Simulation summary

We ran HSE06 on SiC (Pnnm) and found that its calculated minimum direct energy gap is 1.888 eV. In experiments on SiC (3C, F-43m), the smallest direct gap is 6.0 eV (298 K).